Computed values

formula & space group & case & theory & formation energy from the elements [eV per atom] \\
\hline
Y2TiAl & Fm-3m & - & r2SCAN & -0.15 \\
Co4SbTe3 & P63/mmc & non-spin-polarized & r2SCAN & 0.06 \\
Al3NiSiN5 & P21 & - & r2SCAN & -1.22 \\
In3SnGeBiAs2 & R3m & - & r2SCAN & -0.16 \\
BaIn2BiSb & P-3m1 & - & r2SCAN+rVV10 & -0.59 \\
Mn2NiTe4 & P21/c & - & r2SCAN+rVV10 & -0.34 \\
RbTlBr4 & I41/a & - & r2SCAN+rVV10 & -1.08 \\
TiFeAsSe2 & P21/m & - & r2SCAN+rVV10 & -0.81 \\